Simulation summary

[r²SCAN] FeCo4Pd (P3m1): DOS within ~0.2 eV of EF = 0.572 states/eV per atom, DOS spin polarization near EF = -52.39 %, max. atomic spin moment ms = 2.945 μ_B
[WC] Au6In (R-3): DOS within ~0.2 eV of EF = 0.316 states/eV per atom